| compound | space group | system | theory | WF [eV] |
|---|---|---|---|---|
| calcium titanium nitride (CaTi$_2$N$_3$) | P$\bar{3}$m1 | (10$\bar{1}$3) face | r2SCAN | 2.42 |